DFT results

ilmenite-type MgGeO3 [R-3], +1% uniaxial strain along [0001] by r2SCAN → hole conductivity effective mass (directional harmonic mean) 1.761 m₀, E(ε) − E(0) 0.737 meV atom⁻¹, tension-positive uniaxial stress 2.804 GPa